crystal	case	theory	remark	result
reaction Si2H6* → SiH3SiH2* + H* on Si-terminated PtSi(011) (axes b < a < c) precovered with 4.4 PF3 per nm²	periodic surface cell of 1.58 square nanometres	r2SCAN+rVV10//rev-vdW-DF2	the same calculation in rev-vdW-DF2 missed its lab check on clean surfaces' barriers; the layer rearranges into a lower form than its reference; the layer has a lower arrangement that the search missed; the barrier may be too high, as the path starts above the reactants' lowest state; counts from the reactant's rearranged layer; the top may be too high, as its layer is in a higher form than the reactant's; the search may have missed a lower arrangement of the layer	intrinsic activation energy of the surface step, from the adsorbed reactant 1.22 eV
reaction Zr(CH3O)(MeCp)2(CH3)* → Zr(CH3O)(MeCp)2(CH2)* + H* on Al-terminated D023-ZrAl3(110)	-	RPBE//rev-vdW-DF2	the reactant is unbound in this method, so this means little	intrinsic activation energy of the surface step, from the adsorbed reactant 0.89 eV
the reaction IrCl(CO)* → IrCl* + CO* on Al/Ir-terminated IrAl(110) precovered with 4.9 I per nm²	1.02 nm² cell	rev-vdW-DF2	this method missed its lab check on clean surfaces' barriers	intrinsic activation energy of the surface step, from the adsorbed reactant 1.73 eV; reverse activation energy relative to the separately adsorbed products 1.99 eV; E_TS(covered) − E_TS(clean), both relative to the gas phase 1.19 eV
MoI4* → MoI3* + I* on Mo(110) precovered with 7.1 CH3/nm²	periodic surface cell of 1.12 square nanometres	rev-vdW-DF2	this method missed its lab check on clean surfaces' barriers; the layer rearranges into a higher form than its reference, and a lower one may exist; an adsorbed state may be short-lived	intrinsic activation energy of the surface step, from the adsorbed reactant 0.54 eV
SiH(CH3)3* dissociation into SiH(CH3)2* and CH3* on F-precovered Ir(111) (11.6 F/nm²)	periodic surface cell of 1.03 square nanometres	RPBE//rev-vdW-DF2	an adsorbed state may be short-lived; only an estimate, as no saddle converged	intrinsic activation energy of the surface step, from the adsorbed reactant 1.34 eV
RhCl(PF3)2* dissociation to Rh(PF3)2* + Cl* on Al/Rh(111) with 11.4 Al atoms/nm²	periodic surface cell of 1.57 square nanometres	RPBE//rev-vdW-DF2	the surface itself rearranges; the layer rearranges into a lower form than its reference; an adsorbed state may be short-lived; it may split as it lands; counts from the reactant's rearranged layer; the top may be too high, as its layer is in a higher form than the reactant's; the search may have missed a lower arrangement of the layer; the top lies below the separated reactants or products	intrinsic activation energy of the surface step, from the adsorbed reactant -0.02 eV
Ru(acac)2(CO)2* -> Ru(acac)2(CO)* + CO* on Ru(0001), O precoverage 7.5 per nm²	1.59 nm² cell, acac: acetylacetonate	rev-vdW-DF2	this method missed its lab check on clean surfaces' barriers	intrinsic activation energy of the surface step, from the adsorbed reactant 0.37 eV; E_TS(covered) − E_TS(clean), both relative to the gas phase 1.19 eV
reaction Cu(hfac)(cod)* → Cu(cyclo[CH2CH2CHCHCH2CHCHCH])(hfac)* + H* on Al-terminated θ-CuAl2(001) precovered with 13.7 H per nm²	1.83 nm² cell, cod: 1,5-cyclooctadiene, hfac: hexafluoroacetylacetonate	RPBE//rev-vdW-DF2	the surface itself rearranges; the layer rearranges into a higher form than its reference, and a lower one may exist; an adsorbed state may be short-lived; it may split as it lands; may include a further rebuilding of the surface	intrinsic activation energy of the surface step, from the adsorbed reactant 2.04 eV
acac* → CH3C(O)CHC(CH2)O* + H* step on the Al/Ru-terminated (110) facet of RuAl	acac: acetylacetonate	r2SCAN+rVV10//rev-vdW-DF2	the same calculation in rev-vdW-DF2 missed its lab check; the slab's lower magnetic state isn't used	intrinsic activation energy of the surface step, from the adsorbed reactant 0.30 eV
surface reaction CpHf(N(CH3)2)3(ads) → Hf(N(CH3)2)3(ads) + Cp(ads) on Hf/N-terminated HfN(100)	-	rev-vdW-DF2	this method missed its lab check; a much lower path may exist; only an estimate, as no saddle converged	intrinsic activation energy of the surface step, from the adsorbed reactant 1.25 eV; apparent activation energy relative to the gas-phase reactant -1.09 eV
N(CH3)3* → CH3N(CH2)CH3* + H* step on a η2-CuAl(001) slab with Al/Cu termination, Miller indices referred to axes b < c < a	-	r2SCAN+rVV10//rev-vdW-DF2	the same calculation in rev-vdW-DF2 missed its lab check	intrinsic activation energy of the surface step, from the adsorbed reactant 1.61 eV; apparent activation energy relative to the gas-phase reactant 0.23 eV
the reaction CoCp(CO)2* → Co(cyclo[CCHCHCHCH])(CO)2* + H* on Si-terminated CoSi2(111) precovered with 2.0 (Cp) per nm²	1.49 nm² cell	RPBE//rev-vdW-DF2	the layer rearranges into a higher form than its reference, and a lower one may exist; the search may have missed a lower arrangement of the layer; the reactant is unbound in this method, so this means little	intrinsic activation energy of the surface step, from the adsorbed reactant 1.08 eV
elementary step W(CO)3* + * → W(CO)2* + CO* on W(110)	-	r2SCAN+rVV10//rev-vdW-DF2	the same calculation in rev-vdW-DF2 missed its lab check; only an estimate, as no saddle converged	intrinsic activation energy of the surface step, from the adsorbed reactant 0.63 eV
the reaction Ta(CH3)3Cl* → Ta(CH3)2Cl* + CH3* on Al-terminated Al3Ta(110) precovered with 2.9 C2H5 per nm²	1.4 nm² cell	RPBE//rev-vdW-DF2	the saddle has no imaginary mode on a rigid slab	intrinsic activation energy of the surface step, from the adsorbed reactant 0.87 eV; reverse activation energy relative to the separately adsorbed products 1.05 eV
the reaction SiHCl3* → SiHCl2* + Cl* on Co/Si-terminated CoSi(100) precovered with 3.4 CH2CHCH2 per nm²	1.17 nm² cell	RPBE//rev-vdW-DF2	the layer rearranges into a higher form than its reference, and a lower one may exist; the barrier may be too high, as the path starts above the reactants' lowest state; the barrier may be too low, as DFT didn't follow the whole path; the reactant is unbound in this method, so this means little	intrinsic activation energy of the surface step, from the adsorbed reactant 0.75 eV
splitting of Al(CH3)F* into AlF* and CH3* on the Ni2Al3(10-11) surface with aluminum as the outermost layer	-	rev-vdW-DF2	this method missed its lab check; the barrier may be too low, as DFT didn't follow the whole path	intrinsic activation energy of the surface step, from the adsorbed reactant 0.46 eV